Calculated properties

According to TASK, In on As's site near the interface of HfO2 on In-terminated InAs(001) (1.1 Å into the InAs from interface 2, the lower cation-terminated (001) face of InAs against HfO2, at a site bonded to 4 In) (remark: one site in one model; includes a wider rearrangement of the stack; not converged with the cell's size; the same calculation in HSE06 missed its lab check) has an ε(+4/+2) − E_VBM, InAs of 0.26 eV and an ε(+2/0) − E_VBM, InAs of 0.19 eV.
At the PBEsol level, the band of the rock of CH3 bonded to C (mixed with the antisymmetric Hf-O stretch of O bonded to C and Hf; the 4th highest in wavenumber of 5 such; one mode per cell) at the reacting site after the step O-H* + Hf(OiPr)4 → O-Hf(OiPr)3* + iPrOH on hydroxylated (101) face of α-cristobalite SiO2 with 4.9 OH nm⁻² present as single silanols (lateral cell size 1.6 nm²) (remark: such values missed their lab check in r2SCAN+rVV10; another conformer than in r2SCAN+rVV10; the product may have lower forms) shows a harmonic wavenumber of 533 cm-1.
At the CCSD(T)//ωB97X-D3(BJ) level, the gas-phase dissociation S(OH)(OtBu) → S(OH) + OtBu (remark: not checked against measurements) shows a bond dissociation energy at 0 K of 2.87 eV.
At the LAK on r2SCAN geometries level, V-substituted SiGe (F-43m, Ge-site dopant fraction 6.25%, dopant concentration 1.5×10²¹ cm⁻³) (ordered alloy, periodic dopants in charge state q = 0, undoped lattice parameters from r2SCAN, w/o SOC) (remark: not checked against measurements) shows an average energy of the spin-minority V d-derived level within the conduction band, referenced to the valence-band maximum of 2.35 eV, a minority-spin V d resonant band minimum in the conduction band relative to the VBM of 1.19 eV, an upper edge of the minority-spin V d resonance in the conduction band relative to the VBM of 3.88 eV, a filling of the minority-spin CB level with V d character of 0.0 % and an on-site V contribution to the minority-channel V d state in the conduction band of 43 %.
At the TASK level, O vacancy in the vicinity of the a-HfO2/a-La2O3 interface (3-coordinated site (all Hf) in amorphous HfO2, 5.2 Å away from interface 2) (remark: one site in one model; not converged with the cell's size; the same calculation in HSE06 missed its lab check) shows an effective correlation energy U_eff at charge state -1 of 0.25 eV.
According to PBEsol, the band of the symmetric N-H stretch of hydrogen-bonded NH2 bonded to Si (mixed with the N-H stretch of weakly hydrogen-bonded NH bonded to two Si; one mode per cell) at the reacting site after the step N-H* + N-Hf(NH2)3* → (N)2Hf(NH2)2* + NH3 (earlier: HfCl4 binds at N-H and loses Cl as HCl, then NH3 replaces the grafted group's Cl with NH2, releasing HCl (three times)) on β-Si3N4(0001) with 6.0 NH2 and 6.0 NH per nm² (1.5 nm² cell) (remark: the product may have lower forms) has a mean bond distance of the stretching bonds of 1.032 angstrom.
According to LDA, a bilayer of α-In2Se3-type In2S3 (fourfold side down) on α-In2Se3-type In2S3 (fourfold side up) sliding from AcBbA BcCaB to AcBbA CaAbC stacking (at +4% biaxial strain, sites lettered from the bottom, anions in capitals) (remark: not checked against measurements; the LDA lacks long-range dispersion) has an interlayer binding energy Eb of 10.72 meV/Å².
At the RPBE//r2SCAN+rVV10 level, the reaction Cu(NMe3)* + Cl* → Cu vacancy + CuCl(NMe3)(g) at a top Cu atom (originally bonded to 3 Cl) on CuCl (110) surface (lateral cell area of 1.60 nm²) (remark: not checked against measurements; the whole slab distorted, so it may not be the real surface) shows a desorption energy of the volatile etch product of 0.07 eV.
According to r2SCAN, I trapped at a vacancy of Ni in Ni3Si in Pm-3m (I next to 11 Ni and 1 Si, one Si atom moved from its own site to a site of Ni, including the vacancy's formation, I taken from HI with release of H2, removed Ni referred to the pure element) (remark: not checked against measurements) has a solution energy without ZPE correction of 5.15 eV and a zero-point-corrected energy of solution ΔE_sol of 5.17 eV.
According to harmonic transition-state theory on rev-vdW-DF2, the reaction COOH* → CO* + OH* on Hf/N-terminated HfN(100) (remark: this method missed its lab check on barriers) has a 200 °C forward rate constant, log10(k/s⁻¹) of 8.5, a 300 °C forward rate constant, log10(k/s⁻¹) of 9.2, a 400 °C forward rate constant, log10(k/s⁻¹) of 9.7 and a log10 of the reverse rate constant in s⁻¹ at 300 °C, per site at unit coverages of 0.8.
According to PBE0-D3(BJ)/SMD//B3LYP-D4, the cleavage of the Ge–Ge bond in GeH2(GeH3)-GeH3 (Ge cluster model) by HF in aqueous solution (1 M etchant, +6 explicit H2O, direct reaction, no adduct formed) (remark: this method missed its lab check) has a Gibbs free energy of the reactant complex relative to the separated reactants at 25 °C of 23.3 kJ/mol, a Gibbs energy of the transition state relative to the separated reactants (Ge-F forming, Ge-Ge breaking and H transfer, 25 °C) of 163.4 kJ/mol and a product-complex free energy at 25 °C, referenced to the free reactants of 57.7 kJ/mol.
According to r2SCAN on r2SCAN+rVV10 geometries, a free-standing (011) film of 8 cation layers cut from polar orthorhombic (Pca21) HfO2 (polar axis c, at -1.5% biaxial strain, with 1 × (OH⁻ added on the positive face and H⁺ added on the negative face) per 36 Å² cell) (remark: not checked against measurements; the bare film is only metastable) has an energy of reaction of the pristine film with H2O, per charge pair formed on its faces (negative if exothermic) of -3.775 eV.